Computed values

An O atom occupying an As lattice site in Ca3AsN [Pnma, No. 62] was studied in r2SCAN with HSE06 band edges, where its (+1/0) level relative to the valence band maximum equals 1.12 eV, its (+1/0) level's depth below the conduction band minimum equals 0.58 eV, its (0/-1) level relative to the valence band maximum equals 1.51 eV and its (0/-1) level's depth below the conduction band minimum equals 0.20 eV.